Calculated properties

rev-vdW-DF2 run on elementary step Ta(HBr)(NH)Br2(ad) → Ta(NH)Br2(ad) + HBr(ad) on ε-TaN(10-11) terminated by N atoms finished: Ta-Br distance in the transition state (breaking bond) = 3.79 Å, magnitude of the transition state's imaginary frequency (rigid slab) = 29 cm-1, net Bader charge on the adsorbate in the transition state = -0.46 e, zero-point correction to the forward barrier = 0.00 eV
harmonic transition-state theory on optB88-vdW//rev-vdW-DF2 run on the reaction Si3H8* → SiH3SiH2SiH2* + H* on Si-terminated C54-TiSi2(111) precovered with 10.3 Cl per nm², 1.36 nm² cell (remark: the same calculation in rev-vdW-DF2 missed its lab check on clean surfaces' barriers; the surface itself rearranges; the layer rearranges into a lower form than its reference; an adsorbed state may be short-lived; it may split as it lands; the layer has a lower arrangement that the search missed; counts from the reactant's rearranged layer; the top may be too high, as its layer is in a higher form than the reactant's; may include a further rebuilding of the surface) finished: log10 of the forward rate constant in s⁻¹ (200 °C) = -10.5, log10 of the forward rate constant in s⁻¹ (300 °C) = -6.6, log10 of the forward rate constant in s⁻¹ (400 °C) = -3.8
LAK run on orthorhombic CuSe, r2SCAN-relaxed structure, a < b < c finished: ballistic conductance per area (across the (001) plane) = 0.129 ×10¹⁵ S/m², ballistic conductance per area (across the (100) plane) = 0.398 ×10¹⁵ S/m², ballistic conductance per area (across the (010) plane) = 0.368 ×10¹⁵ S/m², ballistic conductance per area (across the (110) plane) = 0.383 ×10¹⁵ S/m², ballistic conductance per area (across the (101) plane) = 0.389 ×10¹⁵ S/m², ballistic conductance per area (across the (011) plane) = 0.343 ×10¹⁵ S/m²
LDA run on Ca-substituted wurtzite ZnO (8.33% cation-site substitution), (0001) film, in-plane biaxial strain +3%, a single quasi-random Zn44Ca4O48 configuration (remark: not checked against measurements) finished: static permittivity perpendicular to c (at fixed strain) = 9.64, static permittivity along c (at fixed strain) = 11.22
r2SCAN-D4//ωB97X-D3(BJ) run on the gas-phase ion-pair formation e⁻ + NMe2Pr → (CH3)2NCH2CH2⁺ (rearranged) + CH3⁻ + e⁻, parent molecule: N,N-dimethylpropylamine (remark: not checked against measurements) finished: thermochemical threshold energy at 0 K = 8.32 eV
HSE06 (relaxed in HSE06) run on one added water molecule (whole or as two hydroxyls) in amorphous In-Ga oxide (In:Ga = 1:2), at a site beside a void where it rests at charge 0 as two hydroxyls, with O bonded to Ga at 1.85 Å, Ga at 1.87 Å, and O bonded to In at 2.18 Å, In at 2.22 Å, Ga at 2.25 Å, Fermi level at the conduction band minimum, against water vapour (remark: a learned potential made the glass; not checked against measurements, and a related check on crystals missed; without dispersion; one site in one model) finished: formation energy (charge 0) = -0.18 eV
HSE06 on r2SCAN+rVV10 geometries run on tetragonal ZrO2 in P42/nmc with Nb at 12.5% of the cation sites and cation vacancies at 3.12% of the cation sites for charge neutrality, unstressed, disorder represented by a single Zr27Nb4O64 quasirandom cell (remark: the same calculation in r2SCAN+rVV10 missed its lab check) finished: energy relative to the polar Pca21 phase = 14.5 meV per formula unit
r2SCAN-D4//ωB97X-D3(BJ) run on e + InHI2 → H + InI2+ + 2e (dissociative ionization, gas phase) (remark: not checked against measurements) finished: thermochemical threshold energy at 0 K = 10.05 eV
r2SCAN run on amorphous In-Ga-Zn-O (In:Ga:Zn = 2:1:1), H atom (neighbours Zn at 1.61 Å (which has 3 O), Zn at 1.73 Å (3 O); nearest O at 2.55 and 2.75 Å) at interstitial H (charge -1; as H on metal; nearest metals Zn at 1.6 Å, Zn at 1.7 Å, In at 2.6 Å, Ga at 2.9 Å and Zn at 3.2 Å) (remark: such values missed their lab check, which had only other elements; a learned potential made the glass; usually not the lowest form at this charge; includes a lasting rearrangement of the glass) finished: quadrupole coupling C_Q of ²H = 0.058 MHz, field-gradient asymmetry η = 0.66
r2SCAN+rVV10 run on a 5-atom Co cluster on monolayer WSe2, lowest flat-lying form finished: shortest Co-Co distance within the cluster = 2.31 Å, shortest distance to a surface Se atom = 2.39 Å, net Bader charge on the cluster = 0.61 e, net Hirshfeld spin moment on the cluster = 10.8 μB, adhesion energy against the free cluster frozen in this shape (positive if bound) = 2.90 eV
rev-vdW-DF2//r2SCAN+rVV10 run on pristine (100) surface of TiN, dicarbonyl(methylcyclopentadienyl)(nitrosyl)molybdenum adsorbed on a full inhibitor layer of butanethiol (bound by BuSH → C4H9S* + ½ H2; 5.6 per nm²), less one molecule per cell,, lateral cell area: 1.78 nm² (remark: not checked against measurements; the reference layer relaxed to a lower form) finished: molecular adsorption energy (negative if bound) = -0.48 eV
PBE0-D3(BJ) run on gaseous MoCl(NMe2)4 finished: Mo-Cl distance (centre to ligand) = 2.481 Å, shortest Mo-N distance (centre to ligand) = 1.935 Å, longest Mo-N distance (centre to ligand) = 1.966 Å, intrinsic atomic orbital charge on the central Mo = 1.39 e, Bader charge on the central Mo = 2.20 e
r2SCAN-D4//PBE0-D3(BJ) run on gas-phase reaction Rh(MeCp)(chd) → Rh(chd) + MeCp, chd: 1,3-cyclohexadiene (remark: not checked against measurements; a structure keeps a stray imaginary mode) finished: bond dissociation enthalpy at 298 K = 436.6 kJ/mol
r2SCAN ΔSCF on r2SCAN+rVV10 geometries run on hydroxylated m-ZrO2(-111) slab with 4.5 bridge-bonded OH per nm² of surface, Mo atom (bonded to 6 C) of intact adsorbed Mo(CO)6, surface concentration Γ = 0.75 nm⁻² (remark: not checked against measurements; less sure for a transition metal in a compound) finished: core-level Mo 3d5/2 binding-energy shift (relative to Mo bonded to 6 C in gaseous hexacarbonylmolybdenum) = -0.60 eV, initial-state part of the Mo 3d5/2 shift (relative to Mo bonded to 6 C in gaseous hexacarbonylmolybdenum) = 0.27 eV, final-state (screening) part of the Mo 3d5/2 shift (relative to Mo bonded to 6 C in gaseous hexacarbonylmolybdenum) = -0.87 eV
HSE06 (partly with r2SCAN force constants) + T-matrix and Boltzmann transport run on zinc-blende BP, B-site As (As_B), neutral defects at 1e20 cm⁻³ (remark: the same calculation in r2SCAN missed its lab check; rough, as its electronic state depends on the k-points; the force constants are rough) finished: mean phonon-defect scattering rate from the force-constant change alone (1.5 THz) = 0.21 ns⁻¹, mean phonon-defect scattering rate from the force-constant change alone (2 THz) = 0.77 ns⁻¹, mean phonon-defect scattering rate from the force-constant change alone (3 THz) = 6.3 ns⁻¹, mean phonon-defect scattering rate from the force-constant change alone (4 THz) = 100 ns⁻¹, mean phonon-defect scattering rate from the force-constant change alone (6 THz) = 90 ns⁻¹, mean phonon-defect scattering rate from the force-constant change alone (8 THz) = 110 ns⁻¹
LDA run on Cr-doped polar orthorhombic HfO2 (Pca2₁) with Cr on 12.5% of cation sites and charge-compensating vacancies on 3.12% of O sites, unstressed, disorder represented by a single Hf28Cr4O62 quasirandom cell (remark: not checked against measurements) finished: Hill bulk modulus = 225 GPa, Hill shear modulus = 100 GPa
PBE0-D3(BJ)/SMD//B3LYP-D4 with no outer waters and a literature proton hydration energy run on aqueous equilibrium [Bi(H2O)8]³⁺ ⇌ [Bi(OH)(H2O)5]²⁺ + 2 H2O + H⁺ (remark: the same calculation in ωB97M-V/SMD missed its lab check; the method's mean absolute error on like measurements is 4.1 log units) finished: pKa at 25 °C = -1.3
rev-vdW-DF2 run on reaction Al(MeCp)I* → Al(MeCp)* + I* on Al/Sc-terminated Al3Sc(111) (remark: this method puts whole depositions too far uphill; an adsorbate has partly split) finished: reaction energy (each species adsorbed separately) = -0.20 eV
PBE0-D3(BJ)//ωB97X-D3(BJ) run on gas-phase insertion reaction of SiCl2 with WF6 giving W(SiCl2F)F5 (remark: the same calculation in ωB97M-V missed its lab check on activation energies) finished: activation enthalpy at 298 K (from separated reactants, singlet path) = 39.5 kJ/mol
PBEsol run on zinc blende GaN with Mg on 25% of the cation sites and Ta on 12.5% of the cation sites, stress-free, one quasi-random Ga30Mg12Ta6N48 cell (remark: not checked against measurements) finished: energy relative to the wurtzite phase = 56.4 meV per formula unit
r2SCAN run on Al1 Ni3 (Pm-3m), C interstitial (C_i), minimum-energy position, CN = 6 (C–Ni), via dissociation of CH4 into dissolved C and free H2 (remark: not checked against measurements; run without spin, though r2SCAN would give the crystal moments) finished: solution energy (without zero-point energy) = 0.96 eV, solution energy (with zero-point energy) = 0.43 eV
LAK on r2SCAN geometries run on reduced-density amorphous InGaZnO4 (ρ = 5.24 g cm⁻³), O atom (bonded to 1 In, 1 Ga and 1 Zn; 3.26 Å from the defect) at an O vacancy holding one H (charge +1; as H on metal; the missing O was bonded to 1 Ga and 2 Zn; nearest metals Ga at 1.9 Å, Zn at 2.1 Å, Zn at 2.2 Å, Zn at 3.0 Å and Ga at 3.0 Å) (remark: such values missed their lab check; a learned potential made the glass; includes a lasting rearrangement of the glass) finished: quadrupole coupling C_Q of ¹⁷O = 3.78 MHz
transition-state theory on optB88-vdW//r2SCAN+rVV10 (no better than guessing on published processes) run on TiN(100) (bare) vs. a-Si3N4 (NH2: 4.3 nm⁻², NH: 4.3 nm⁻²), initial uptake of RuO4 after the inhibitor butanethiol (100 Pa; a layer with a one-molecule gap in each cell wherever it stays), P_prec = 10 Pa (remark: r2SCAN+rVV10 missed its lab check on sticking probabilities; first steps on ideal surfaces, not a film's selectivity; one patch of a glass that a learned potential made; the limits are for a further step that takes 1 s or no time; the slab has a lower form; this approach missed its lab check on selectivity; uptake on TiN(100) is rough) finished: lower limit of log10 of the uptake rate on TiN(100) over that on Si3N4 (350 °C) = 5.0, upper limit of log10 of the uptake rate on TiN(100) over that on Si3N4 (350 °C) = 6.8
LC-ωPBE-D3(BJ)/SMD//B3LYP-D4 run on aqueous cleavage of the Sn-O bond of Sn(OH)3-OZn(OH)(H2O)2 (a cluster model of an oxide of In, Ga, Zn or Sn, such as IGZO or ITO) by H2O2 (keeping its O-O bond), 3 additional explicit water molecules, 1 M etchant, pathway in which the metal first binds the incoming group (remark: this method missed its lab check; another path, with a much lower barrier, may be taken instead; the metal has fewer neighbors than in many solids, so may react far more easily than its film; the metal may hold too few waters; ωB97M-V's barriers on metals are below measured ones; forms with a further bridge, which can be much lower, were left out) finished: Gibbs energy barrier at 25 °C (largest rise from the reactants or any minimum reached first) = 54.5 kJ/mol, log10 of the Eyring rate per bond in s⁻¹ (25 °C, 1 mol/L of etchant) = 3.2